- AgZnGa4 in P2/c: r2SCAN meta-GGA wavelength (dip in reflectance) 620 nm, reflectance (dip in reflectance) 79 %
- Th₃Co₃Sb₄ in I-43d, no. 220: r2SCAN meta-GGA wavelength (dip in reflectance) 560 nm, reflectance (dip in reflectance) 43 %